At the HSE06 level, As hopping between interstitial positions in α-quartz SiO2 (q = +1) (remark: This record's closed shell isn't the defect's lowest state; In HSE06 the form with 2 unpaired electrons is 0.06 eV lower, and its own barrier is 0.20 eV; The lowest form's or the saddle's largest moves, in the smaller cell and then in HSE06, add up to over 0.8 Å, so HSE06's value is less sure; r2SCAN's value in the smaller cell, where this and the later corrections are taken, differs from the larger cell's by 0.29 eV; In earlier runs, with structures that HSE06 relaxed itself, its barrier was 0.55 eV, so r2SCAN's may not suit this or the later methods; this method missed its lab check) shows a migration energy Em parallel to [0 0 1] of 0.45 eV.

At the HSE06 level, Hf hopping between interstitial positions in zinc-blende BAs (q = +2) shows a three-dimensional migration energy of 2.42 eV.

At the r2SCAN level, migration of the Sc_Zn–V_Zn pair in zinc-blende ZnSe (q = -1) shows a three-dimensional migration energy of 1.35 eV and a highest transition state energy for dopant hopping of 0.49 eV.

According to r2SCAN, Pd migration by the vacancy mechanism in TaC (Fm-3m) (rock-salt, on Ta's site, paired with a vacancy of Ta) (remark: The lowest form has the vacancy as far from the guest as the definition allows, so they may repel, and be kept together only by the definition) has a three-dimensional migration energy of 4.23 eV and a highest transition state energy for dopant hopping of 0.80 eV.

At the HSE06 level, Ru migration by the interstitial mechanism in SiC (4H, charge 0) (remark: this method missed its lab check) shows a ΔEm for migration in the (0 0 1) plane of 1.70 eV.

At the RPA+ on r²SCAN's orbitals level, Ni hopping between interstitial positions in wurtzite AlN (q = +2, unpaired electrons: 2) (remark: this method missed its lab check) shows a ΔEm for migration in the (0 0 1) plane of 1.97 eV.

According to r2SCAN, vanadium hopping between interstitial positions in rutile SnO2 (q = +3, unpaired electrons: 2) (remark: this method missed its lab check) has a migration energy Em parallel to [0 0 1] of 0.77 eV.

At the r2SCAN level, He migration by the interstitial mechanism in HfO2 (P21/c) (monoclinic, charge 0) shows a ΔEm for migration in the (1 0 0) plane of 1.74 eV and an upper limit on E_mig for 3D diffusion of 3.32 eV.